Simulation summary

Task: estimate the PBEsol on HSE06 geometries result for Cr_Ga in GaAs (gallium monoarsenide) (charge 0, spin 3/2, about C3v symmetry, nucleus: Cr with 4 As at 2.46 to 2.47 Å, part of the defect and with the most spin) (remark: not checked against measurements).
Answer: ⁵³Cr quadrupole coupling constant 23.4 MHz

Task: estimate the PBEsol on HSE06 geometries result for Cr_Al in sapphire (aluminium oxide) (charge +2, spin 1/2, about C1 symmetry, nucleus: Cr with 6 O at 1.68 to 1.98 Å, part of the defect and with the most spin) (remark: not checked against measurements).
Answer: ⁵³Cr quadrupole coupling constant -25.7 MHz

Q: What does r²SCAN on HSE06 geometries give for Cr_Si in sinoite (disilicon dinitride oxide) (charge +1, spin 1/2, about C1 symmetry, nucleus: Cr with 1 O at 1.70 Å and 3 N at 1.75 to 1.77 Å, part of the defect and with the most spin) (remark: not checked against measurements)?
A: The ⁵³Cr quadrupole coupling constant is -19.0 MHz.